DFT results

## orthorhombic antipolar HfO2 (space group No. 61, Pbca) containing strontium on 3.12% of its cation sites and charge-balancing oxygen vacancies on 1.56% of its O sites, epitaxially strained to the (001) plane of the polar phase at -1% biaxial strain, in its own lowest-energy orientation, single Hf31SrO63 SQS
r2SCAN results
remark: not checked against measurements
smallest of the three pseudocubic lattice parameters: 4.985 Å
second-longest pseudocubic lattice parameter: 5.115 Å
largest pseudocubic lattice parameter: 5.207 Å